compound  case  method  remark  highest harmonic wavenumber of H [cm-1]  Bader charge of H [e]
low-density a-InGaZnO4 (5.53 g/cm³) with interstitial H  charge -1, with H bonded to Zn at 1.64 Å, Ga at 1.96 Å, and 2.56 Å from the nearest O  DFT-r2SCAN  a learned potential made the glass; this method's wavenumbers just missed their lab check  1462  -0.44